Calculated properties

With r²SCAN and HSE06, we obtain for monoclinic RbO₃ (P2₁/c, No. 14) an electronic part of the relative permittivity (εel) of 2.33, an ε_ionic of 2.94, an optical refractive index of 1.53, a birefringence δ of 0.242, a below-bandgap Fresnel reflectance of 0.043 and an electronic polarisability of 5.19 Å³ per formula unit.
With r2SCAN, we obtain for orthorhombic Li₂PdO₂ (Immm, No. 71) a mass-specific isochoric heat capacity at 298 K of 0.614 kJ/(kg K).